DFT results

DFT (r2SCAN) predicts that a neutral Hf vacancy in monoclinic HfO2 (P21/c) (24-atom cell) has a M_tot per cell of 2.058 Bohr magnetons and a max. atomic spin moment m_s of 0.646 Bohr magnetons.